Calculated properties

Q: What does PBE give for CdZnSnO4 [Pmma] (-0.8% biaxial strain in the (001) plane)?
A: The average volume per atom is 13.3 Å^3/atom.

Task: estimate the PBEsol result for TiZr₃N₄ [Pmmm].
Answer: average DOS within approximately ±0.2 eV of the Fermi level 0.377 states/eV per atom

Q: What does RPBE give for VNb₄C₅ [R3̄m]?
A: The calculated band gap Eg is 0.00 eV.

Task: estimate the PBEsol result for ZnGaAlO₄ [R3m].
Answer: density ρ 5.186 g cm⁻³, average nearest-neighbor distance 1.926 Å, cell length a 3.124 Å, c-axis lattice parameter 25.70 Å and ⟨dNN⟩ (Al site, 6-fold coordination) 2.019 Å

Q: What does PET-MAD-S 1.6 (machine-learned potential) give for ScY₂NaS₄ [C2/m] (+3% uniaxial strain along [010])?
A: The E(ε) − E(0) is 4.766 meV per atom and the uniaxial normal stress (compression negative) is 2.427 GPa.

Q: What does r2SCAN give for Al2NP [Pmc21] (remark: without LO-TO splitting)?
A: The highest phonon wavenumber at q = 0 (without LO–TO splitting) is 673 cm-1.

Task: estimate the r2SCAN result for Co₂Tl₆Na₈O₉ [P3̄].
Answer: total magnetic moment per atom 0.24 Bohr magnetons per atom

Task: estimate the PBEsol result for Na4VO4 [I-4].
Answer: E_form -1.88 eV atom⁻¹